DFT results

Q: What does GGA-PBE give for CdZnW2O8 (P2) (remark: doubtful: it includes the strain energy of another functional's geometry)?
A: The formation energy is -1.88 eV atom⁻¹.

Q: What does LAK give for InAuMg2 (Pmm2) (remark: doubtful: it includes the strain energy of another functional's geometry)?
A: The formation energy is -0.20 eV atom⁻¹.

Q: What does r²SCAN give for ordered Sc0.75In0.25N (C2/c)?
A: The formation energy is -1.60 eV atom⁻¹.

Task: estimate the LDA result for PbSiC2 (P-6m2).
Answer: formation energy 1.57 eV atom⁻¹

Q: What does GGA-PBEsol give for SnZnCu2S3Se (P1) (P1 atomic arrangement with 42% mixed pairs)?
A: The formation energy is -0.45 eV atom⁻¹.

As measured, BaTe (Fm-3m) has a formation enthalpy of -266 kJ/mol (NaCl type (B1), 298 K).
Q: What does r²SCAN give for rock-salt barium telluride?
A: The formation energy is -2.12 eV atom⁻¹.

Task: estimate the SCAN result for FeRuAl2O6 (C2/m) (remark: doubtful: it includes the strain energy of another functional's geometry).
Answer: formation energy -1.32 eV atom⁻¹

Q: What does PBE+U give for CoScBa2O5 (Imma)?
A: The formation energy is -2.90 eV atom⁻¹.